Q: What does r2SCAN give for Na3Os4O12 (R-3m)?
A: The ΔHf is -1.32 eV atom⁻¹.

Q: What does r2SCAN give for Cu2Ni3SnS6 (P1)?
A: The computed band gap Eg is 0.35 eV.

Q: What does r2SCAN+rVV10 give for SrBiO2Cl (P21/m)?
A: The ΔHf is -2.27 eV atom⁻¹.

Q: What does r2SCAN give for BaGaSiH (P3m1)?
A: The density is 4.72 g/cm³ and the E_hull (compound itself excluded from the hull) is -10 meV/atom.

Task: estimate the r2SCAN result for K4P2O7 (P-31m).
Answer: density 2.71 g/cm³ and cohesive energy of the solid 4.70 eV atom⁻¹
In experiments on K4P2O7 (phase not stated), the density is 2.33 g/cm³.

Task: estimate the r2SCAN+U+rVV10 result for AgNiCl4 (P2/m).
Answer: density 3.95 g/cm³ and E_hull (compound itself excluded from the hull) 33 meV/atom

Q: What does PBE give for CeB4C2 (I4/mmm)?
A: The computed band gap Eg is 0.00 eV.

Q: What does r2SCAN+U give for NiO(OH) (Cm)?
A: The density is 4.64 g/cm³ and the E_hull (compound itself excluded from the hull) is 44 meV/atom.
In experiments on NiO(OH) (β), the density is 4.62 g/cm³ (powder, X-ray diffraction).

Q: What does r2SCAN give for MnV4N5 (Cm)?
A: The maximum local magnetic moment is 3.05 μB, the saturation magnetic polarisation Js is 0.00 T, the magnitude of the spin polarization at the Fermi level is 0.0 % and the energy gain of the FM state over the most stable alternative spin configuration is -92 meV per magnetic atom.

Task: estimate the r2SCAN result for AuTiS2 (R-3m).
Answer: ΔHf -1.06 eV atom⁻¹

Task: estimate the r2SCAN result for Cd3SbI3 (Pm).
Answer: magnetic moment per atom 0.00 μ_B/atom

Task: estimate the r2SCAN+U result for Sr5FeCr2O8 (Pmmm).
Answer: magnetic moment per atom 0.00 μ_B/atom